Calculated properties

At the RPBE on rescaled rev-vdW-DF2 geometries level, W in place of one Mo atom 2.1 Å below the Mo(110) surface (remark: the same calculation in rev-vdW-DF2 missed its lab check on pure metals) shows a substitutional energy of W at the Mo site (μ_W and μ_Mo from the pure solids) of 0.01 eV and a segregation energy E<sub>seg</sub> with respect to the same type of site at a depth of 4.4 Å (negative if this site is favoured) of 0.01 eV.